{"formula": "GaN(0001) surface with spectator H adatoms away from the reaction site", "case": "reaction B(C2H5)3(g) + NH2* → NH(B(C2H5)2)* + C2H6(g) (exchange with a surface group; the two bonds swap partners) at a surface Ga atom, fractional H surface coverage 0.75, Ga-H at a neighbouring site, slab supercell with 1.05 nm² surface area per side", "xc": "ωB97M-V//r2SCAN+rVV10", "remark": "not checked against measurements; the surface rearranged as it relaxed", "adsorption energy before reaction (negative if bound) [eV]": -1.18, "reaction energy from separated reactants to separated products [eV]": -1.06, "energy of the adsorbed products relative to the separated reactants, before desorption [eV]": -1.68, "desorption energy of the gaseous product [eV]": 0.62}